Simulation summary

| Compound | Theory | Remark | Energy released on binding the free atom at its most stable site [eV] | Deepest-site energy with respect to half a H₂ molecule [eV] | Energy relative to an adatom on the pristine sheet, at its deepest site [eV] |
|---|---|---|---|---|---|
| lone H atom on free-standing monolayer h-BN with a four-atom defect hole consisting of one N site and its three neighbouring sites | rev-vdW-DF2 on r²SCAN+rVV10 geometries | barely checked against measurements | 4.19 | -1.77 | -4.12 |